Crystal  System  Functional  Remark  Result
C49 ZrSi2(001) / 7 atomic planes of N-terminated rock-salt TiN(111) / C49 ZrSi2(001) junction  bottom/middle/top, surface cell ratio 4:15:4, ε_max = 3.8%, in-plane rotation of close-packed rows between adjacent crystals 5° (lower interface), 5° (upper interface)  LAK + Landauer transport  the same calculation in r2SCAN missed its lab check on sharp joins of pure metals; an idealized interface; may not be converged; a lower structure may exist  ASR (area-specific resistance) 8.52 fΩ m²; ⟨R⟩, average electron reflection probability 76.4 %; G/A (Landauer) 0.08962 ×10¹⁵ S/m²
the Σ19 (532)[-111] symmetric tilt grain boundary in CsCl-type IrAl  -  PBEsol + Landauer transport  the same calculation in r2SCAN missed its lab check on pure metals' clean boundaries; may not be converged  ASR (area-specific resistance) 5.90 fΩ m²; ⟨R⟩, average electron reflection probability 65.9 %; G/A (Landauer) 0.1117 ×10¹⁵ S/m²
Σ53 (950)[001] symmetric tilt grain boundary in fcc Al  -  LAK + Landauer transport  the same calculation in r2SCAN missed its lab check  ASR (area-specific resistance) 0.418 fΩ m²; ⟨R⟩, average electron reflection probability 36.5 %; G/A (Landauer) 0.8730 ×10¹⁵ S/m²
symmetric tilt grain boundary in hcp Ti with tilt axis [12̄10] and grain boundary plane (303̄2)  -  LAK + Landauer transport  the same calculation in r2SCAN missed its lab check; may depend on the cell's size  ASR (area-specific resistance) 2.33 fΩ m²; ⟨R⟩, average electron reflection probability 57.8 %; G/A (Landauer) 0.2480 ×10¹⁵ S/m²
Σ3 (552)/(112)[11̄0] asymmetric tilt grain boundary in fcc Cu  -  LAK + Landauer transport  the same calculation in r2SCAN missed its lab check  ASR (area-specific resistance) 0.0979 fΩ m²; R̄ (incident from (552) grain) 10.9 %; R̄ (incident from (112) grain) 9.11 %; G/A (Landauer) 1.023 ×10¹⁵ S/m²
the Σ9 (110) twist grain boundary in fcc Rh  -  LAK + Landauer transport  the same calculation in r2SCAN missed its lab check  ASR (area-specific resistance) 0.403 fΩ m²; ⟨R⟩, average electron reflection probability 48.5 %; G/A (Landauer) 1.206 ×10¹⁵ S/m²
Σ11 (332)[1-10] symmetric tilt grain boundary in rock-salt TiN  -  r2SCAN + Landauer transport  this method missed its lab check on pure metals' clean boundaries; may not be converged  ASR (area-specific resistance) 1.12 fΩ m²; ⟨R⟩, average electron reflection probability 59.4 %; G/A (Landauer) 0.5322 ×10¹⁵ S/m²
Ru/a-Ta₂ON/Ru junction with an approximately 10 Å film of melt-quenched Ta₂ON between hcp Ru(0001) slabs  lowest-energy structure of 3 small-cell samples, stack written from bottom to top, close-packed directions parallel  r2SCAN + Landauer transport  this method missed its lab check on sharp joins of pure metals; a learned potential made the glass  ASR (area-specific resistance) 6.13 fΩ m²; ⟨R⟩, average electron reflection probability 91.2 %; G/A (Landauer) 0.1488 ×10¹⁵ S/m²
asymmetric 61° GB in hcp Ru with (1 1̄ 0 1) of one grain parallel to (8 3̄ 5̄ 7̄) of the other  -  r2SCAN + Landauer transport  this method missed its lab check; a form of nearly equal energy has another resistance  ASR (area-specific resistance) 0.760 fΩ m²; R̄ (incident from (1 1̄ 0 1) grain) 55.0 %; R̄ (incident from (8 3̄ 5̄ 7̄) grain) 55.9 %; G/A (Landauer) 0.7300 ×10¹⁵ S/m²
the asymmetric 41.0° grain boundary (1 -11 7)/(3 -3 1) (Σ57) in fcc Ir  -  PBEsol + spin-orbit coupling + Landauer transport  the same calculation in r2SCAN missed its lab check  ASR (area-specific resistance) 0.653 fΩ m²; R̄ (incident from (1 1̄1 7) grain) 56.2 %; R̄ (incident from (3 3̄ 1) grain) 55.1 %; G/A (Landauer) 0.8522 ×10¹⁵ S/m²
the fcc Ir(111) / 3 atomic planes of N-terminated rock-salt TiN(111) / fcc Ir(111) junction  listed from the bottom up, matched at 16:13:16 surface cells, strained by up to 0.5%, each crystal's close-packed rows turned from the last one's by 14° then 14°, the two leads aligned  r2SCAN + Landauer transport  this method missed its lab check on sharp joins of pure metals; an idealized interface  ASR (area-specific resistance) 2.79 fΩ m²; ⟨R⟩, average electron reflection probability 84.0 %; G/A (Landauer) 0.3010 ×10¹⁵ S/m²
hcp Ti(0001) / Si-terminated fluorite CoSi2(111) junction  from bottom to top, interface supercell of 12:7 surface cells, strain no more than 1.1%, close-packed rows 11° off those of the crystal before  r2SCAN + Landauer transport  this method missed its lab check on sharp joins of pure metals; an idealized interface; may not be converged  ASR (area-specific resistance) 4.28 fΩ m²; 1 − T̄ for electrons incident from the lower Ti (T̄ = mean transmission probability) 73.8 %; mean backscattering probability for electrons from the upper CoSi₂ 78.0 %; G/A (Landauer) 0.1774 ×10¹⁵ S/m²
C11b MoSi₂(110)/O/C11b MoSi₂(110) junction with 7.1 O atoms/nm²  bottom layer named first, in-plane close-packed directions parallel  LAK + Landauer transport  the same calculation in r2SCAN missed its lab check on sharp joins of pure metals; an idealized interface; sensitive to the cell, as the crystal has few channels; a lower structure may exist  ASR (area-specific resistance) 20.0 fΩ m²; ⟨R⟩, average electron reflection probability 67.6 %; G/A (Landauer) 0.03377 ×10¹⁵ S/m²
the hcp Ru(0001) / CsCl-type NiAl(110) junction  listed from the bottom up, matched at 13:7 surface cells, strained by up to 1.1%, close-packed rows parallel  r2SCAN + Landauer transport  this method missed its lab check on sharp joins of pure metals; an idealized interface  ASR (area-specific resistance) 1.30 fΩ m²; 1 − T̄ for electrons incident from the lower Ru (T̄ = mean transmission probability) 71.6 %; mean backscattering probability for electrons from the upper NiAl 53.4 %; G/A (Landauer) 0.4796 ×10¹⁵ S/m²
interface between bcc W(110) and C40-type VSi₂(0001)  from bottom to top, interface supercell of 10:4 surface cells, strain no more than 0.5%, close-packed rows 4° off those of the crystal before  PBEsol + Landauer transport  the same calculation in r2SCAN missed its lab check on sharp joins of pure metals; an idealized interface  ASR (area-specific resistance) 3.13 fΩ m²; 1 − T̄ for electrons incident from the lower W (T̄ = mean transmission probability) 76.7 %; mean backscattering probability for electrons from the upper VSi₂ 52.7 %; G/A (Landauer) 0.2066 ×10¹⁵ S/m²
the Σ17 (530)[001] symmetric tilt grain boundary in fcc Ag  -  r2SCAN + Landauer transport  this method missed its lab check  ASR (area-specific resistance) 0.134 fΩ m²; ⟨R⟩, average electron reflection probability 10.7 %; G/A (Landauer) 0.8000 ×10¹⁵ S/m²